Computed values

When the etch step (*O)3SiCl + HCl(g) + H2O(g) → (*O)2SiCl2 + *OH + H2O(g) (HCl breaking the Si-O back bond, with H2O as the proton's relay) on α-cristobalite SiO2 cut along the (101) plane and hydroxylated to 4.9 Q³ Si–OH groups per nm² (1.63 nm² cell) is calculated with r2SCAN+rVV10 (remark: not checked against measurements; a proton is already shared or passed in the adsorbed state), the energy change on co-adsorbing the two unreacted molecules (negative means bound) is -1.40 eV.
When the etch step (*N)2(*NH)SiF + HF(g) + NH3(g) → (*N)(*NH)SiF2 + *NH + NH3(g) (HF breaking the Si-N back bond (to *N), with NH3 as the proton's relay) on β-phase Si3N4(0001) with mixed surface termination, 6.0 NH2 plus 6.0 NH per nm² (1.50 nm² cell) is calculated with RPBE//r2SCAN+rVV10 (remark: not checked against measurements; a proton is already shared or passed in the adsorbed state), the total co-adsorption energy of the two molecules in the initial state, negative for binding is -0.46 eV.
When the etch step (*Ge)2(*GeF)GeF + H2O(g) + H2O(g) → (*Ge)2(*GeF)Ge(OH) + HF(g) + H2O(g) (H2O replacing F, with a second H2O as the proton's relay) on fluorine-passivated Ge(100)-2×1 surface with one fluorine atom on each dimer atom (1.28 nm² cell) is calculated with HSE06-D3(BJ)//r2SCAN+rVV10 (remark: not checked against measurements), the energy change on co-adsorbing the two unreacted molecules (negative means bound) is -1.33 eV, the ΣE(isolated products) − ΣE(isolated reactants) is 0.13 eV, the final-state energy relative to the separated reactants (products still adsorbed) is -1.16 eV and the energy change on desorption of both gaseous product molecules is 1.29 eV.